DFT results

zinc-blende SiGe in F-43m, Pd on Si's site, an ordered alloy, net spin 1 μB at charge +1 and 0 μB at charge 0 by hybrid DFT (HSE06) (remark: the same atoms are lower as another defect; the spin is unsure; such values missed their lab check) → emission width at 0 K (electron capture at charge +1) 0.10 eV
Hf0.25Zr0.75O2, tetragonal, S.G. P42/nmc, 6.25% of cation sites occupied by Ce, stress-free, one quasi-random Zr23Hf7Ce2O64 cell by DFT (LDA) (remark: the same calculation in r2SCAN+rVV10 missed its lab check) → mean static permittivity (at fixed strain) 41.1, lowest principal static permittivity (at fixed strain) 21.7, middle principal static permittivity (at fixed strain) 48.3, highest principal static permittivity (at fixed strain) 53.2
a-InGaZnO4 model prepared by cooling at 270 K/ps, Zn atom (bonded to 5 O; 2.81 Å from the defect) at interstitial H (charge +1; as a hydroxyl; nearest metals Zn at 2.4 Å, Zn at 2.5 Å, Ga at 2.6 Å, In at 2.8 Å and Zn at 2.8 Å) by DFT (r2SCAN) (remark: such values missed their lab check; a learned potential made the glass; includes a lasting rearrangement of the glass) → quadrupole coupling C_Q of ⁶⁷Zn 13.6 MHz, field-gradient asymmetry η 0.65
reaction of HCl with In(OH)2(H2O)–NHIn(OH)2(H2O) (model compound for InN) that cleaves the In–N linkage in aqueous solution, 3 further explicit waters, etchant at 1 mol/L, its parts already together, a path on which the metal first binds the new group by LC-ωPBE-D3(BJ)/SMD//B3LYP-D4 (remark: this method missed its lab check; includes the metal's uptake of water; the metal may hold too few waters; forms with a further bridge, which can be much lower, were left out) → Gibbs energy of the reactant complex relative to the separated reactants (25 °C) -77.5 kJ/mol, Gibbs energy of the intermediate relative to the separated reactants (with the bond whole and a new group other than water on the metal, 25 °C) -94.4 kJ/mol, Gibbs energy of the second transition state relative to the separated reactants (In-N breaks, 25 °C) -34.3 kJ/mol, Gibbs energy of the product complex relative to the separated reactants (25 °C) -90.5 kJ/mol
bare Mo(110), reaction Cu(acac)2 → Cu(acac)* + acac* (dissociative adsorption), 1.12 nm² cell by r2SCAN+rVV10 → zero-point correction to the reaction energy (from the separated reactants to the product) -0.10 eV
antipolar Pbca-HfO2 with 3.12% of the host cations replaced by calcium and 1.56% of the oxygen sites left vacant to compensate, clamped to the polar phase's (111) plane at +3% biaxial strain, in its own lowest orientation, one quasi-random Hf31CaO63 cell by HSE06 on r2SCAN+rVV10 geometries (remark: not checked against measurements) → highest filled level relative to the polar Pca21 film's (aligned at the anions) -0.04 eV, lowest empty level relative to the polar Pca21 film's (aligned at the anions) 0.48 eV
the aqueous equilibrium [Cu(HSO4)(H2O)5]⁺ ⇌ [Cu(SO4)(H2O)5] + H⁺, ligand, in any protonation state: sulfate by PBE0-D3(BJ)/SMD//B3LYP-D4 with 12 explicit outer waters (remark: the same calculation in ωB97M-V/SMD missed its lab check; the method's mean absolute error on like measurements is 2.2 log units) → pKa at 25 °C -2.7
IrAl in Pm-3m, #221, free-standing [110] NW (diameter 0.8 nm), 16 atoms per repeat, as Al8Ir8 by PBEsol on rescaled r2SCAN geometries → density of states at the Fermi level 0.317 states/(eV atom)
CH3CHC(O)CHCHCHC* + O* → CH3CHC(O)CCHCHC* + OH* on Ir(111) by rev-vdW-DF2 (remark: not checked against measurements) → reaction energy (each species adsorbed separately) 0.48 eV
an adatom of Ni on free-standing monolayer 1T-HfS2 by dielectric-dependent range-separated hybrid r2SCAN (remark: depends on the cell's size; such values missed their lab check) → transition level above valence band (0/-1) 2.74 eV, transition level below conduction band (0/-1) 0.32 eV, transition level relative to the vacuum level (0/-1) -4.76 eV
Y-substituted polar orthorhombic Hf0.5Zr0.5O2 with Y on 6.25% of cation sites and 1.56% of the O sites vacant to compensate it, (111) film at +1% biaxial strain, one quasi-random Hf15Zr15Y2O63 cell by DFT-PBEsol (remark: not checked against measurements) → computed band gap (counting any defect levels) 3.4 eV
Sr-substituted polar orthorhombic Hf0.5Zr0.5O2 with Sr on 3.12% of cation sites and 1.56% of the O sites vacant to compensate it, (111) film at -1% biaxial strain, one quasi-random Zr16Hf15SrO63 cell, single domain, axis 1 the long one and 3 along the polarization as counted from fluorite by DFT (LDA) (remark: not checked against measurements) → piezoelectric constant e33 -1.88 C/m², piezoelectric constant e31 -0.96 C/m², piezoelectric constant e32 -1.71 C/m², piezoelectric constant e15 -0.11 C/m², piezoelectric constant e24 0.68 C/m²
electron-induced loss of a singly charged fluorine cation from gas-phase CH2FO leaving neutral HCHO and 2 free electrons, parent molecule: fluoromethoxy radical by PBE0-D3(BJ)//ωB97X-D3(BJ) (remark: not checked against measurements) → thermochemical threshold energy at 0 K 19.48 eV
short-circuited capacitor of tetragonal P4mm KNbO3(001) with Ni-terminated NiAl(001) electrodes, 17 cation planes thick, ending in NbO2, CsCl-type NiAl strained to fit the film, abrupt single-domain model, at the interface that the polarization points away from by r2SCAN+rVV10 (remark: not checked against measurements) → areal density of contacts from the film's O to the electrode's Ni 12.7 per nm², shortest length of contacts from the film's O to the electrode's Ni 1.92 Å, mean length of contacts from the film's O to the electrode's Ni 1.92 Å, areal density of contacts from the film's Nb to the electrode's Ni 25.4 per nm², shortest length of contacts from the film's Nb to the electrode's Ni 2.82 Å, mean length of contacts from the film's Nb to the electrode's Ni 2.82 Å
N2 adsorbed on fluorinated monoclinic HfO2(-111), with 18.3 F per nm², coverage 0.76 per nm², intact by HSE06-D3//r2SCAN+rVV10 (remark: not checked against measurements; the surface is metastable, as it has a lower form) → adsorption energy (negative if bound) -0.21 eV
Sc substituting for Al at the Σ3 (112)[1-10] symmetric tilt grain boundary in L12 Al3Sc, 0.61 solute atoms per nm² by PBEsol + Landauer transport (remark: the same calculation in r2SCAN missed its lab check on pure metals' clean boundaries; may not be converged) → specific resistance added to the clean boundary's 0.010 fΩ m², specific resistance 1.75 fΩ m², mean electron reflection probability 49.6 %, Landauer conductance per area 0.2843 ×10¹⁵ S/m²
the gas-phase dissociative ionization e⁻ + InH(OEt) → In(OEt) + H⁺ + 2 e⁻ by PBE0-D3(BJ)//ωB97X-D3(BJ) (remark: not checked against measurements) → thermochemical threshold energy at 0 K 14.52 eV
amorphous Al2O3 with a surface OH density of 7.2 nm⁻², Br atom (bonded to Hf; one of 3 alike) of intact adsorbed HfBr4, coverage 0.90 per nm² by r2SCAN ΔSCF on r2SCAN+rVV10 geometries (remark: not checked against measurements; one small patch, and a learned potential made the glass; the surface is metastable, as it has a lower form; a bond of the surface opens) → core-level Br 3d5/2 binding-energy shift (relative to Br bonded to Hf in gaseous HfBr4) -3.02 eV, initial-state part of the Br 3d5/2 shift (relative to Br bonded to Hf in gaseous HfBr4) -2.18 eV, final-state (screening) part of the Br 3d5/2 shift (relative to Br bonded to Hf in gaseous HfBr4) -0.84 eV
germanium-doped rocksalt Al0.75Sc0.25N, dopant site fraction 12.5%, compensating cation-vacancy site fraction 4.17%, stress-free, one quasi-random Al28Sc12Ge6N48 cell by HSE06 on r2SCAN+rVV10 geometries (remark: the same calculation in r2SCAN+rVV10 missed its lab check) → energy relative to the wurtzite phase 198.7 meV per formula unit
Co(CH2CHCH2)(CO)3 adsorbed on the Si-terminated CoSi2(111) surface by detailed balance with unit sticking on optB88-vdW//rev-vdW-DF2 (remark: the same calculation in rev-vdW-DF2 missed its lab check on binding energies; an adsorbed state has a lower form, perhaps behind a barrier) → log10 of the desorption rate constant in s⁻¹ (200 °C) 10.5, log10 of the desorption rate constant in s⁻¹ (300 °C) 11.6, log10 of the desorption rate constant in s⁻¹ (400 °C) 12.4
Br–Rh pair (neutral atoms, isolated), lowest electronic state found, head-on collision, by centre-of-mass energy by scalar-relativistic Hartree-Fock (remark: not checked against measurements) → distance of closest approach (at 1000 eV) 0.644 Å, distance of closest approach (at 3000 eV) 0.4628 Å
gaseous Mo(NtBu)Me⁺, triplet, cation of: (tert-butylimido)(methyl)molybdenum by r2SCAN-D4//ωB97X-D3(BJ) (remark: the singlet is spin-contaminated, so the true gap is probably about twice this) → electronic energy of the singlet relative to the triplet 0.32 eV
the aqueous oxidation of the Ge-Si bond of Ge(SiH3)F2-SiH3 (a cluster model of SiGe) by H2O2, 3 further explicit waters, etchant at 1 mol/L, multistep oxidation by ωB97M-V/C-PCM//B3LYP-D4 (remark: this method missed its lab check; the change with temperature is unreliable; ωB97M-V's barriers for Ge and SiGe are far above those from measured etch rates) → log10 of the Eyring rate per bond in s⁻¹ (80 °C, 1 mol/L of etchant) -0.4
the gas-phase reaction ZrBr3 → ZrBr2 + Br by CCSD(T)//PBE0-D3(BJ) (remark: not checked against measurements; a ground state's spin is unsure) → reaction enthalpy at 298 K 445.3 kJ/mol